Calculated properties

Task: estimate the DFT-LDA result for AgIrHfSc (space group F-43m) (lattice parameters set to ScHfIrRh values).
Answer: density of states within about 0.2 eV of the Fermi level 0.729 states/eV per atom and mean Fermi velocity 4.103 10⁵ m/s

Q: What does DFT-LDA give for AgTi2 (space group I4/mmm) (uniaxial strain ∥ [001]: -1.5%)?
A: The density of states within about 0.2 eV of the Fermi level is 0.668 states/eV per atom and the mean Fermi velocity is 3.338 10⁵ m/s.

Task: estimate the rev-vdW-DF2 result for MoTa2N3 (space group R32) (uniaxial strain ∥ [0001]: +2%).
Answer: density of states within about 0.2 eV of the Fermi level 0.405 states/eV per atom, energy relative to the unstrained cell 8.628 meV/atom and uniaxial stress, positive in tension 13.25 GPa

Task: estimate the DFT (PBEsol) result for AuNi2La3 (space group P4/mmm).
Answer: density of states within about 0.2 eV of the Fermi level 0.990 states/eV per atom, shear modulus (Hill average) 12.91 GPa, Young's modulus (Hill average) 36.53 GPa, elastic constant C11 97.70 GPa, elastic constant C12 53.80 GPa and elastic constant C13 59.25 GPa

Task: estimate the OFR2 result for TaNiAl (space group P-6m2) (on the lattice of TaNiGa).
Answer: density of states within about 0.2 eV of the Fermi level 0.786 states/eV per atom, mean Fermi velocity 2.363 10⁵ m/s, spin polarisation near the Fermi level -10.34 % and largest spin moment on one atom 0.087 μB

Task: estimate the r2SCAN+rVV10 result for NbCoIrSi2 (space group I-4m2).
Answer: density of states within about 0.2 eV of the Fermi level 0.402 states/eV per atom

Q: What does hybrid DFT (HSE06) give for CuAg2Pt (space group Cmmm)?
A: The density of states within about 0.2 eV of the Fermi level is 0.256 states/eV per atom, the mean Fermi velocity is 9.981 10⁵ m/s, the shear modulus (Hill average) is 43.23 GPa, the Young's modulus (Hill average) is 117.0 GPa, the Poisson's ratio (Hill average) is 0.354 and the longitudinal speed of sound in a polycrystal is 3.897 km/s.

Task: estimate the mBEEF result for Bi3AuNi (space group P2_1/m).
Answer: density of states within about 0.2 eV of the Fermi level 0.436 states/eV per atom

Q: What does DFT (PBEsol) give for WNb (space group Fd-3m) (uniaxial strain ∥ [001]: -1%)?
A: The density of states within about 0.2 eV of the Fermi level is 0.611 states/eV per atom, the mean Fermi velocity is 7.710 10⁵ m/s, the energy relative to the unstrained cell is 1.623 meV/atom and the uniaxial stress, positive in tension is -3.182 GPa.

Q: What does optB88-vdW give for AlRu2Sc3 (space group P4/mmm)?
A: The density of states within about 0.2 eV of the Fermi level is 0.521 states/eV per atom.

Task: estimate the HSE12 result for molybdenum mononitride (MoN) (space group P6_3/mmc) (uniaxial strain ∥ [0001]: +1.5%).
Answer: density of states within about 0.2 eV of the Fermi level 0.249 states/eV per atom, energy relative to the unstrained cell 4.630 meV/atom and uniaxial stress, positive in tension 10.27 GPa

Q: What does r2SCAN+SOC give for RhZrTa4 (space group P4/mmm)?
A: The density of states within about 0.2 eV of the Fermi level is 0.945 states/eV per atom.